CeP (Fm-3m) by DFT-LDA -> magnetic moment per atom 0.47 Bohr magnetons per atom
Mn2FeNi3 (Pmmm), uniaxial [100] strain of -3% by DFT (PBEsol) -> magnetic moment per atom 0.95 Bohr magnetons per atom
YBaCuMnO5 (P4mm) by DFT (PBE) -> magnetic moment per atom 0.41 Bohr magnetons per atom
FeGeO3 clinopyroxene (C2/c) by r2SCAN meta-GGA -> magnetic moment per atom 0.00 Bohr magnetons per atom
Mo2PTe2 (R-3m) by DFT-LDA -> magnetic moment per atom 0.00 Bohr magnetons per atom
Co2PtNi2 (R-3m), biaxially strained by +0.8% in the (0001) plane by DFT (PBEsol) -> magnetic moment per atom 1.03 Bohr magnetons per atom
PbCrBO4 (Pnma) by r2SCAN meta-GGA -> magnetic moment per atom 0.00 Bohr magnetons per atom
GdAlO3 (P3m1) by r2SCAN+rVV10 -> magnetic moment per atom 1.40 Bohr magnetons per atom
AgCuCr2Se4 (Cm), +3% biaxial (001) strain at constant perpendicular cell length by DFT (PBE) -> magnetic moment per atom 0.75 Bohr magnetons per atom
MnO (R-3m), biaxially strained by -3% in the (0001) plane by PBE+U -> magnetic moment per atom 0.00 Bohr magnetons per atom
Cs2MnCl6 (Fm-3m) by DFT-LDA -> magnetic moment per atom 0.33 Bohr magnetons per atom
Co2Si (Fm-3m), AFM, alternating (111) planes by DFT (PBE) -> magnetic moment per atom 0.00 Bohr magnetons per atom
Fe7Ni (P-6m2) by LAK -> magnetic moment per atom 2.40 Bohr magnetons per atom
VPb3 (Pm-3n) by DFT (PBEsol) -> magnetic moment per atom 0.78 Bohr magnetons per atom
TiS (F-43m) by DFT (PBEsol) -> magnetic moment per atom 0.31 Bohr magnetons per atom
Mn3SnN (Pm-3m) by DFT (PBEsol) -> magnetic moment per atom 0.51 Bohr magnetons per atom; vs experimental value: Mn3SnN (perovskite, Pm-3m): saturation moment per atom 0.396 μB (ferromagnetic, per Mn atom)
MnS (R-3m), biaxially strained by -2.4% in the (0001) plane by DFT (PBEsol) -> magnetic moment per atom 0.00 Bohr magnetons per atom
Li2TaOsO6 (R3) by DFT (PBE) -> magnetic moment per atom 0.21 Bohr magnetons per atom
CrFe2Co2Ni7 (P-4m2) by DFT (PBEsol) -> magnetic moment per atom 1.04 Bohr magnetons per atom
ThFe4Al8 (I4/mmm) by DFT (PBEsol) -> magnetic moment per atom 0.39 Bohr magnetons per atom
MnCo7 (Cmm2), uniaxial [100] strain of +1% by r2SCAN meta-GGA -> magnetic moment per atom 1.95 Bohr magnetons per atom
La2Mn7As4 (Pmn2_1) by DFT (PBE) -> magnetic moment per atom 1.21 Bohr magnetons per atom
ordered TaReS3.5Se0.5 (P3m1) by PBE+D3(BJ) -> magnetic moment per atom 0.02 Bohr magnetons per atom
Cs2K2Co3O5 (P-1) by PBE+U -> magnetic moment per atom 0.00 Bohr magnetons per atom